tetragonal GaInMg4Rh6 in I4/mmm
functional: r²SCAN+SOC
remark: doubtful: it includes the strain energy of another functional's geometry
energy of mixing from Rh3Mg2In and Rh3Mg2Ga in the P4/mmm structure: 17.47 meV/atom